| Crystal | Symmetry | Theory | Directionally averaged hole effective mass (harmonic mean) [mₑ] |
|---|---|---|---|
| MgPdO₃ | P6₃22, #182 | r²SCAN | 3.279 |